Simulation summary

We ran r2SCAN meta-GGA on Ni substituting for Pd (14-fold site) in Mg2Pd4In3 (space group P-3m1) (site fraction 1/16) and found that its substitutional energy is 1.02 eV.
We ran r²SCAN+D3(BJ) on Hf substituting for Sb in BaSb2B2O7 (space group R32) (1 in 8) and found that its substitutional energy is -2.56 eV.
We ran r2SCAN meta-GGA on As substituting for Si (5-fold site) in LaFeSi2 (space group Cmcm) (site fraction 1/16) and found that its substitutional energy is -0.20 eV.
We ran optPBE-vdW on Cs substituting for Tl (4-fold site) in Tl4ZrS4 (space group C2/m) (1 in 12) (remark: doubtful: it includes the strain energy of another functional's geometry) and found that its substitutional energy is -1.31 eV.
When Si substituting for Al (site 2 of 5) in Ga3Al5N7P (space group P3m1) (site fraction 1/15) is calculated with r2SCAN meta-GGA (remark: doubtful: it includes the strain energy of another functional's geometry), the substitutional energy is 2.95 eV.
When Bi substituting for Ca in CaSnO3 (space group R-3) (1 in 8) is calculated with AM05 (remark: doubtful: it includes the strain energy of another functional's geometry), the substitutional energy is 5.89 eV.
When Ge substituting for Sb (next to 1 Al and 3 In) in InAl5P4Sb2 (space group P3m1) (site fraction 1/6) is calculated with r2SCAN meta-GGA, the substitutional energy is -0.15 eV.
When Al substituting for Si in Sn3Ge8Si (space group P3m1) (site fraction 1/4) is calculated with DFT-LDA (remark: doubtful), the substitutional energy is -0.18 eV.
When In substituting for Pb (next to 6 Te) in Pb3Sn3SeTe5 (space group P2/m) (site fraction 1/6) is calculated with BEEF-vdW, the substitutional energy is 0.43 eV.
We ran r²SCAN+D3(BJ)+SOC on Cl substituting for Se (site 2 of 2) in ordered ZnS0.25Se0.25Te0.5 (space group R3m) (site fraction 1/6) (remark: doubtful: it includes the strain energy of another functional's geometry) and found that its substitutional energy is 1.36 eV.
When Sb substituting for Si in hexagonal tungsten silicide (space group P6222) (site fraction 1/18) is calculated with HSE06 hybrid DFT (remark: doubtful: it includes the strain energy of another functional's geometry), the substitutional energy is 3.61 eV.
We ran DFT (PBEsol) on Cu substituting for Ru in Ta2CrRu (space group Fm-3m) (1 in 8) and found that its substitutional energy is 1.42 eV.
We ran DFT (PBEsol) on Hf substituting for Sc (site 2 of 5) in Mg3Sc12Zr (space group P4/mmm) (site fraction 1/24) and found that its substitutional energy is 0.01 eV.
We ran vdW-DF-cx on Cr substituting for vanadium in tetragonal scheelite bismuth vanadium tetraoxide (site fraction 1/4) (remark: doubtful: it includes the strain energy of another functional's geometry) and found that its substitutional energy is 2.44 eV.
When As substituting for Li in LiNbO3-type lithium metatantalate (site fraction 1/8) is calculated with r2SCAN meta-GGA, the substitutional energy is 6.56 eV.
We ran OFR2 on Pd substituting for Mo in Mo (space group Im-3m) (1 in 32) (remark: doubtful: it includes the strain energy of another functional's geometry) and found that its substitutional energy is 0.83 eV.